HfZrO4 in Pc, F on O's site next to Y on Zr's site, polar orthorhombic phase, Hf and Zr in alternate (001) planes, charge +1, spin 1/2, on the O site with 1 Hf and 2 Zr at a mean 2.11 Å, about C1 symmetry, nucleus: Hf with 7 O at 2.04 to 2.22 Å, 2.17 Å from the atom with the most spin; HSE (remark: a lower, rearranged state exists; the isotropic part lacks core polarization); principal component of A(¹⁷⁷Hf) with the smallest absolute value: -18.9 MHz; ¹⁷⁷Hf principal hyperfine coupling constant (middle by magnitude): -20.3 MHz; largest-magnitude principal value of the ¹⁷⁷Hf hyperfine tensor: -21.8 MHz
otherwise clean Ge(111)-2×2 with adatoms, reaction CH3* + H* → CH4(g) (recombinative desorption) at an adatom and the nearest rest atom (Ge-CH3 and Ge-H), 1.66 nm² cell; transition-state theory on r2SCAN+rVV10 (remark: this method missed its lab check on barriers); log10 of k in 1/s for the activated step at a temperature of 300 °C: -6.4; log10 of k in 1/s for the activated step at a temperature of 400 °C: -3.5; log10 of k in 1/s for the activated step at a temperature of 500 °C: -1.3
wurtzite AlN in P63mc, C on N's site next to Ga on Al's site, charge +1, spin 1, about C1 symmetry, nucleus: Al with 3 N at 1.85 Å and 1 C at 2.15 Å, 2.15 Å from the atom with the most spin; DD-PBE0 on HSE06 geometries (remark: the isotropic part lacks core polarization); ²⁷Al isotropic hyperfine coupling constant: -12.2 MHz; ²⁷Al dipolar hyperfine coupling b (A$_{∥}$ = a$_{iso}$ + 2b): 7.54 MHz
amorphous Si$_{3}$N$_{4}$ with surface concentrations [F] = 4.3 nm⁻² and [NH] = 4.3 nm⁻², etch step (*N)SiF3 + ClF3(g) → *N(ClF2) + SiF4(g) (ClF3 breaking the last Si-N back bond; once the site has reacted with 2 HF), at the Si that starts bonded to F at 1.57, F at 1.58, F at 1.58 and N at 1.67 Å, whose 1.67 Å bond breaks, 1.16 nm² cell; r2SCAN+rVV10 (remark: its edge-sharing tetrahedra may be unusually reactive; one patch of a glass that a learned potential made; one site of one small amorphous model; the surface is metastable, as it has a lower form); length of the newly formed N–Cl bond in the product: 1.61 Å
Ge substituting for Al at the Σ3 (111)[1-10] symmetric tilt grain boundary in CsCl-type NiAl, one solute atom per 0.57 nm²; GGA-PBEsol (remark: not checked against measurements; the fracture surfaces are metastable); Rice-Wang change in cleavage work per impurity atom (negative when embrittling), impurity at its minimum-energy site on either cleaved surface: -0.83 eV
O vacancy near the interface of orthorhombic HfO$_{2}$(100) on amorphous SiO$_{2}$, 5.9 Å into the amorphous SiO2 from interface 2, at a site bonded to 2 Si; HSE (remark: one site in one model; a metastable level; this method missed its lab check); thermodynamic transition level (+2/+1) with respect to the valence band maximum of orthorhombic HfO$_{2}$: 2.35 eV; (+2/+1) transition level below the conduction band minimum of orthorhombic HfO$_{2}$: 3.68 eV; +2/+1 CTL referenced to the VBM of amorphous SiO$_{2}$: 2.86 eV; depth of the (+2/+1) defect level below the conduction band edge of amorphous SiO$_{2}$: 4.61 eV; thermodynamic transition level (+1/0) with respect to the valence band maximum of orthorhombic HfO$_{2}$: 0.71 eV; (+1/0) transition level below the conduction band minimum of orthorhombic HfO$_{2}$: 5.32 eV
2H-WSe$_{2}$, (Cl$_{Se}$–O$_{Se}$) defect complex, 2H polytype, at the measured lattice, charge +1, C3v symmetry, local vibrational mode: the 2nd highest of 4, 2-fold degenerate; r²SCAN; harmonic ¹⁶O → ¹⁸O isotope shift for the defect O atom: -27.6 1/cm
a-In-Ga-O (cation ratio In:Ga = 1:2), O atom (bonded to 3 In; 3.53 Å from the defect) at an O vacancy holding one H (charge -1; as H on metal; the missing O was bonded to 3 Ga; nearest metals Ga at 1.6 Å, In at 2.2 Å, Ga at 2.3 Å, Ga at 2.9 Å and Ga at 3.4 Å); r²SCAN (remark: not checked against measurements; a learned potential made the glass; metals trap two of the electrons, and in HSE06 such forms are almost never as stable as charge +1; without the cell's charged background, about 0.2 eV higher per unit of positive charge; with the core hole its sign may differ); O 1s binding energy shift in the initial-state approximation, relative to the O mean in the pristine film: -0.67 eV; initial-state contribution to the O 1s binding energy shift, referenced to the same atom with no defect present: -0.57 eV
clean rhodium (111) surface, ordered monolayer of the phosphonic acid C6H6F9O3P (R-PO(OH)2 → RPO3H* + ½ H2, R = 1H,1H,2H,2H-perfluorohexyl); optB88-vdW on rev-vdW-DF2 geometries (remark: not checked against measurements; a small difference, which magnifies errors); incremental reaction energy per added molecule (2.30 → 2.68 nm⁻², negative if exothermic): -3.2 eV; incremental reaction energy per added molecule (2.68 → 3.22 nm⁻², negative if exothermic): -2.7 eV
an extra Ni atom in amorphous Y2Si2O7, charge +2, Fermi level at mid-gap, mean over cells' lowest sites; HSE06 on r2SCAN geometries (remark: not checked against measurements; a learned potential made the glass); solution energy relative to a free Ni atom: -3.08 eV
amorphous Si$_{2}$N$_{2}$O with 1.7 × 10¹⁴ NH$_{2}$/cm², 3.4 × 10¹⁴ OH/cm² and 3.4 × 10¹⁴ NH/cm², etch step (*N)(*O)2Si(OH) + H2O(g) + H2O(g) → (*N)(*O)Si(OH)2 + *OH + H2O(g) (H2O breaking the Si-O back bond, with a second H2O as the proton's relay), at the Si that starts bonded to O at 1.62, O at 1.63, O at 1.63 and N at 1.71 Å, whose 1.63 Å bond breaks, 1.18 nm² cell; HSE06-D3(BJ)//r2SCAN+rVV10 (remark: not checked against measurements; its edge-sharing tetrahedra may be unusually reactive; one patch of a glass that a learned potential made; one site of one small amorphous model; the surface is metastable, as it has a lower form); E(separated products) − E(separated reactants): 0.15 eV; reaction energy before product desorption (relative to isolated reactants): -0.87 eV
4H-SiC in P6$_{3}$mc, (Si$_{C}$–V$_{C}$) defect complex, in its lowest form at each charge; HSE (remark: not checked against measurements); trap level E$_{t}$ − E$_{v}$ (2+/+): 1.26 eV; shift per unit pressure of the (+2/+1) defect level measured from the valence band edge, E$_{T}$ − E$_{V}$: -7 meV/GPa; pressure derivative of the (+2/+1) level depth below the conduction-band minimum: 10 meV/GPa